DFT results

compound & symmetry & system & functional & remark & harm. freq. [cm⁻¹] \\
\hline
HfO2 & Pca21 & C on O's site next to C on O's site, charge +2, at a 4-fold site of O, C1 symmetry, local vibrational mode: the only one, mainly a stretch of C-C & HSE06 at r2SCAN's lattice & its lab check passed, but had no case like this & 1914 \\
α-quartz SiO2 & P3221 & F on O's site next to Sn on Si's site, charge 0, C1 symmetry, local vibrational mode: the only one, mainly a stretch of Si-F, in a phonon gap & PBEsol at r2SCAN's lattice & its lab check passed, but had no case like this & 919 \\